Calculated properties

GaN, Cd_Ga-Cd_Ga pair, net spin 1 μB at charge -1 and 0 μB at charge -2 / r²SCAN (remark: the pair isn't bound at some charges; such barriers missed their lab check, and real ones can be far lower) / classical capture barrier from the configuration-coordinate curves (electron capture at charge -1): 0.74 eV / Marcus capture barrier (electron capture at charge -1): 1.02 eV / classical capture barrier from the configuration-coordinate curves (hole capture at charge -2): 0.58 eV / Marcus capture barrier (hole capture at charge -2): 0.40 eV
HCOO* on Rh(111) at an EtCp precoverage of 1.9 nm⁻², 1.57 nm² cell / rev-vdW-DF2 (remark: this method missed its lab check on clean surfaces) / formation energy (against H2O(g), CH4(g) and H2(g)): 1.07 eV
clean Ni(111), ordered monolayer of the carboxylic acid C13H26O2 (R-COOH → RCOO* + ½ H2, R = dodecyl), 3.85 molecules per nm², 1 per cell / rev-vdW-DF2 (remark: this kind of calculation missed its lab check; such tilts were far too large) / tilt of the tails from the surface normal: 48 degrees
a-InGaZnO (In:Ga:Zn = 3:1:1), O atom (of a hydroxyl; neighbours Zn at 2.05 Å (which has 5 O), In at 2.21 Å (5 O), In at 2.50 Å (7 O); H at 0.979 Å; 0.98 Å from the defect) at interstitial H (charge -1; as a hydroxyl; nearest metals Zn at 2.6 Å, In at 2.9 Å, In at 2.9 Å, Ga at 3.0 Å and In at 3.1 Å) / HSE06 on r2SCAN geometries (remark: such values missed their lab check; a learned potential made the glass; it may ionize in a larger cell; metals trap two of the electrons, and in HSE06 such forms are almost never as stable as charge +1) / quadrupole coupling C_Q of ¹⁷O: -5.60 MHz / field-gradient asymmetry η: 0.40
monoclinic ZrO2, Mn_Zr center, net spin 3 μB at charge 0 and 4 μB at charge -1 / HISS (remark: the host also self-traps holes; such values missed their lab check) / emission width at 0 K (hole capture at charge -1): 0.56 eV
MoSi2 (#139), unsupported (110) film with a thickness of 2.27 nm, made, 10 atomic layers / r²SCAN / density of states at the Fermi level: 0.270 states/(eV atom)
substitutional P on the Hf site in amorphous Hf41Si11N48, mean over sites / r²SCAN (remark: not checked against measurements; a learned potential made the glass; some hops differ from the host atom's; only 1 site gave a value; sites were chosen for an easy hop of the host's atom) / binding energy to a neighbouring Hf vacancy (positive if they attract): 0.13 eV / activation energy of the vacancy hop relative to Hf's own (barrier difference less binding): 0.42 eV
the reaction SiH4* → SiH3* + H* on Mo(110) precovered with 2.7 N(CH3)2 per nm², 1.12 nm² cell / r2SCAN+rVV10//rev-vdW-DF2 (remark: not checked against measurements; an adsorbed state may be short-lived; it may split as it lands) / reaction energy (each species adsorbed separately): -0.47 eV
H:Si(100)-2×1 with both atoms of every dimer singly terminated, reaction Si-H* + InEt3 → Si-InEt2* + C2H6 (ligand exchange on a hydrogen-ended surface), 1.18 nm² cell / r2SCAN+rVV10 / length of the new In-Si bond in the product: 2.60 Å
a free-standing (101) film of 6 cation layers cut from rutile (P42/mnm) GeO2, 2×1 cell, with 2 × (O replaced by 2 F) on each face per 46 Å² cell / LDA on r2SCAN+rVV10 geometries (remark: not checked against measurements) / surface energy (mean of both faces, relative to the crystal and free HF and H2O at 0 K): 0.70 J/m2 / energy relative to the bulk rutile (P42/mnm) phase and free HF and H2O at 0 K: 167.7 meV per cation / energy change from the bare film (per O replaced by 2 F, taking up HF and giving off H2O, negative if favorable): -1.805 eV / magnitude of the difference between its faces' vacuum levels: 0.00 eV
a-InGaZnO (In:Ga:Zn = 2:1:2), O atom (bonded to 2 In, 1 Ga and 1 Zn; 3.35 Å from the defect) at an O vacancy with one H 3.5 Å away (charge -1; as H on metal; the missing O was bonded to 2 In and 1 Zn; the metals nearest to the vacant site are In at 1.6 Å, Zn at 1.7 Å, Zn at 1.8 Å, In at 3.6 Å and Zn at 4.0 Å) / r²SCAN (remark: such values missed their lab check; a learned potential made the glass; metals trap two of the electrons, and in HSE06 such forms are almost never as stable as charge +1) / quadrupole coupling C_Q of ¹⁷O: 2.32 MHz / field-gradient asymmetry η: 0.71
lone Fe ad-atom on W(211) / RPBE (remark: the same calculation in r2SCAN+rVV10 missed its lab check on metal adatoms) / adsorption energy from the free atom (negative if bound): -4.318 eV
Al(CH3CH(CH2)CH3)3 adsorbed on Al/Ni-terminated NiAl(110) precovered with 1.8 CH3CH(CH2)CH3 per nm², 1.64 nm² cell / RPBE//rev-vdW-DF2 (remark: the same calculation in rev-vdW-DF2 missed its lab check on clean surfaces; an adsorbed state may be short-lived) / adsorption energy (negative if bound): 1.06 eV
α-cristobalite SiO2(101) slab bearing 4.9 single silanols (≡Si-OH) per square nanometer of surface, band of the torsion of OH bonded to Si (mixed with the bend of OH bonded to Ta; the higher in wavenumber of 2 such; one mode per cell) at the reacting site before the step Ta-O-H* + HfCl4 → Ta-O-HfCl3* + HCl (earlier: TaCl5 binds at O-H and loses Cl as HCl, then H2O replaces the grafted group's Cl with OH, releasing HCl (four times)), 1.6 nm² cell / rev-vdW-DF2 (remark: such values missed their lab check in r2SCAN+rVV10) / harmonic wavenumber: 957 cm-1
NH2NH on CH2CHCH2-precovered Ir(211) (1.8 CH2CHCH2/nm²), 1.09 nm² cell / rev-vdW-DF2 / net Bader charge on the adsorbate: -0.15 e / work function change on adsorption: -0.32 eV / highest harmonic wavenumber of the adsorbate: 3358 cm-1
tetragonal P42/nmc HfO2 with Sc and V substituting 9.38% and 9.38% of the cations, respectively, stress-free, one quasi-random Hf26Sc3V3O64 cell / HSE (remark: not checked against measurements; the tetragonal cell is distorted, and is tetragonal only on average; the cell is held, and may deform if free) / mean optical permittivity: 4.55
dissociation of adsorbed SiH3Cl into adsorbed SiH2Cl and H on O-covered, Si-terminated tetragonal WSi2(112) (12.9 O nm⁻²), 1.24 nm² cell / harmonic transition-state theory on RPBE//rev-vdW-DF2 (remark: the surface itself rearranges; it may split as it lands; may include a further rebuilding of the surface; the reactant is unbound in this method, so this means little) / log10 of the forward rate constant in s⁻¹ (200 °C): -3.4 / log10 of the forward rate constant in s⁻¹ (300 °C): -0.7 / log10 of the forward rate constant in s⁻¹ (400 °C): 1.2
cubic Sc2O3, Rh_Sc center, on the 8a site with 6 O neighbours at a mean 2.12 Å / HSE (remark: less sure for a partly filled d or f shell; a charge may not be stable; the host's gap may be too narrow) / transition level above valence band (-2/-4): 5.41 eV / transition level below conduction band (-2/-4): 0.30 eV
reaction AlH(CH3)2* → AlH(CH3)* + CH3* on Al-terminated RuAl(100) precovered with 11.2 CO per nm², 1.07 nm² cell / rev-vdW-DF2 (remark: this method missed its lab check on clean surfaces' barriers; the layer rearranges into a higher form than its reference, and a lower one may exist; the barrier may be too low, as DFT didn't follow the whole path; it binds differently on the clean surface) / energy of the transition state less that on the clean surface, both relative to the gas: 2.99 eV
TS geometry for migration of atomic oxygen into Cu(100), the most weakly bound atom of an adsorbed layer of 5.1 O atoms/nm² (3 per cell), with the others left on the surface, between its most stable site on the surface and that up to 2.15 Å deep / rev-vdW-DF2 / largest displacement of a host atom (in the cell, from all its O atoms together): 1.24 Å / strain energy of the host lattice (in the cell, from all its O atoms together): 1.58 eV
breaking of the Sc-O bond in a cluster model of Sc2O3, ScF2(H2O)-OSc(OH)2(H2O), by aqueous H2O2 along a pathway that preserves the latter's O-O bond, 3 further explicit waters, etchant at 1 mol/L, a path on which the metal first binds the new group / ωB97M-V/C-PCM//B3LYP-D4 (remark: this method missed its lab check; includes the metal's uptake of water; the metal may hold too few waters; forms with a further bridge, which can be much lower, were left out) / Gibbs energy of the reactant complex relative to the separated reactants (25 °C): -103.0 kJ/mol / Gibbs energy of the first transition state relative to the separated reactants (Sc-O forms, 25 °C): -86.5 kJ/mol / Gibbs energy of the first intermediate relative to the separated reactants (with the bond whole and a new group other than water on the metal, 25 °C): -120.7 kJ/mol / Gibbs energy of the second intermediate relative to the separated reactants (with the bond whole and a new group other than water on the metal, 25 °C): -126.3 kJ/mol / Gibbs energy of the third intermediate relative to the separated reactants (with the bond whole and a new group other than water on the metal, 25 °C): -116.0 kJ/mol / Gibbs energy of the fourth transition state relative to the separated reactants (Sc-O breaks, 25 °C): -71.0 kJ/mol
the reaction Ta(CH3O)5(NH3)* → Ta(CH3O)5* + NH3* on N-terminated ε-TaN(10-11) / optB88-vdW//rev-vdW-DF2 (remark: this method puts whole depositions too far uphill) / reaction energy (each species adsorbed separately): -1.26 eV
β-Ga2O3, Ag_Ga center, charge +1, spin 1/2, on the Ga site with 6 O at a mean 2.00 Å, about C1 symmetry, nucleus: O with 2 Ga at 1.87 to 2.00 Å and 1 Ag at 2.00 Å, 3.23 Å from the atom with the most spin / r2SCAN on HSE06 geometries (remark: the sign means little, as η is near 1) / quadrupole coupling eQVzz/h of ¹⁷O: 8.03 MHz
α-Al2O3, Rh_Al center, charge -1, spin 1/2, about C1 symmetry, nucleus: O with 4 Al at 1.81 to 2.01 Å, 4.27 Å from the atom with the most spin / HSE (remark: the sign means little, as η is near 1) / quadrupole coupling eQVzz/h of ¹⁷O: 2.19 MHz / field-gradient asymmetry η: 0.99